{"compound": "tetragonal Nb2PtPd", "space_group": "I4/mmm, tetragonal", "method": "HSE06", "min. optical phonon freq. at Γ (imag. as negative) [1/cm]": 106.1}
{"compound": "tetragonal ordered In0.75Al0.25Bi", "space_group": "P-4m2, tetragonal", "method": "PBEsol", "elastic modulus C44 [GPa]": 19.62, "Poisson's ratio (Voigt–Reuss–Hill average)": 0.323, "v_L (polycrystal) [km/s]": 2.884, "v_t (polycrystal) [km/s]": 1.474, "elastic Debye temperature θ_D [K]": 148.4}
{"compound": "rhombohedral Hf2Ti3Pt", "space_group": "R-3m, rhombohedral", "method": "r2SCAN", "crystal density [g cm⁻³]": 10.55, "average nearest-neighbour interatomic distance [Å]": 2.776, "lattice parameter along the a axis [Å]": 5.495, "c-axis lattice parameter [Å]": 12.56, "average distance from the Ti site to its 6 nearest neighbors [Å]": 2.707}
{"compound": "MgCd2BeSe4", "space_group": "Pm", "system": "on the lattice of MgCd2BeS4", "method": "r2SCAN", "average nearest-neighbour interatomic distance [Å]": 2.326, "average distance from the Se site to its first coordination shell [Å]": 2.383}
{"compound": "Sc3InO", "space_group": "Pm-3m", "method": "r2SCAN", "mean density of states in a window of roughly ±0.2 eV centred on E_F [states/eV per atom]": 0.653}
{"compound": "hexagonal SnSe2 (stannic selenide)", "space_group": "P63/mmc, hexagonal", "method": "HSE06+D3(BJ)", "remark": "doubtful: it includes the strain energy of another functional's geometry", "energy difference ΔE with respect to the octahedral 1T phase [meV per atom]": 278.5}
{"compound": "tetragonal Au6Ag", "space_group": "P4/mmm, tetragonal", "method": "EAM (force field)", "G_Hill [GPa]": 29.24, "Hill Young's modulus E_H [GPa]": 82.34, "elastic modulus C11 [GPa]": 171.1, "elastic modulus C12 [GPa]": 145.5, "elastic modulus C13 [GPa]": 135.5, "elastic modulus C33 [GPa]": 169.1}
{"compound": "tetragonal CsBe4P3", "space_group": "P4/mmm, tetragonal", "method": "PBEsol", "lattice parameter along the a axis [Å]": 3.647, "c-axis lattice parameter [Å]": 9.928, "crystal density [g cm⁻³]": 3.293, "average nearest-neighbour interatomic distance [Å]": 2.347}
{"compound": "monoclinic ordered GaSe0.5S0.5", "space_group": "Cm, monoclinic", "method": "r2SCAN+D3(BJ)", "cell volume per atom [A^3/atom]": 23}
{"compound": "Zr2AgSi", "space_group": "P4/mmm", "method": "PET-MAD-S 1.6 (machine-learned potential)", "remark": "without LO-TO splitting", "ω_max(Γ) [1/cm]": 342}
{"compound": "monoclinic HfTiNb2Se8", "space_group": "C2/m, monoclinic", "method": "PET-OMat-S (machine-learned potential)", "remark": "doubtful: it includes the strain energy of another functional's geometry", "formation energy [eV/atom]": -1.0}
{"compound": "GaAl3N3As", "space_group": "P3m1", "system": "on the lattice of GaAl3N3Sb", "method": "r2SCAN+rVV10", "remark": "without LO-TO splitting", "ω_max(Γ) [1/cm]": 797}
{"compound": "rhombohedral Pb3Sn2S4Se", "space_group": "R3m, rhombohedral", "method": "r2SCAN", "lattice parameter along the a axis [Å]": 4.209, "crystal density [g cm⁻³]": 6.718, "average nearest-neighbour interatomic distance [Å]": 2.955}
{"compound": "Ba3NAs", "space_group": "P63/mmc", "method": "optPBE-vdW", "formation energy [eV/atom]": -0.9}
{"compound": "K4AuI2Cl", "space_group": "P2/m", "method": "HSE06", "theoretical bandgap [eV]": 3.9}
{"compound": "LiNbO3-type MgTiO3", "space_group": "R3c", "system": "+2% biaxial strain in the (10-10) plane, other dimensions held", "method": "DD-r2SCANH", "theoretical bandgap [eV]": 5.8, "experiment": "unstrained MgTiO3 (geikielite, R-3): band gap 3.7 eV"}